Calculated properties

TiTa₂Ru₃ (#123); PET-OMAD-S (machine-learned potential) (remark: without LO-TO splitting); highest Γ-point phonon frequency: 277 cm^-1
Y₂Zr₂Ag (#139); r2SCAN (remark: without LO-TO splitting); highest Γ-point phonon frequency: 167 cm^-1
ScInPbI₆ (#149); r2SCAN; electron effective mass m*: 2.76 m₀
Sr₄Rh₄PbSi₃ (#107); PBEsol; calculated Eg: 0.00 eV
FeAu₂Cu (#123); PBEsol (remark: without LO-TO splitting); highest Γ-point phonon frequency: 224 cm^-1
MgPtPd₂ (#123); optPBE-vdW; bulk modulus K: 144 GPa
Ca₄Ag (#87); PET-OMAD-S (machine-learned potential); wavenumber of the lowest-lying optical phonon at the Brillouin zone centre (negative if imaginary): 79.78 cm^-1
Zn₂Hg₂SeS₂Te (#6); N12; maximum phonon frequency at Γ (simulation cell): 283.6 cm^-1